First-principles data

According to GGA-PBEsol, SrZnSi (space group #187) (constrained to the LaZnSi lattice) has an average DOS within approximately ±0.2 eV of the Fermi level of 0.410 states/eV per atom, an average v_F of 3.718 10⁵ m/s, a VRH shear modulus G of 44.88 GPa, a Hill-averaged Young's modulus of 110.9 GPa, an elastic tensor component C11 of 153.1 GPa and an elastic tensor component C12 of 37.24 GPa.

At the r²SCAN level, Ag6Cu (space group R-3) shows an average DOS within approximately ±0.2 eV of the Fermi level of 0.255 states/eV per atom, a VRH shear modulus G of 28.02 GPa, a Hill-averaged Young's modulus of 77.42 GPa, an elastic tensor component C11 of 157.5 GPa, an elastic tensor component C12 of 88.35 GPa and an elastic tensor component C13 of 79.32 GPa.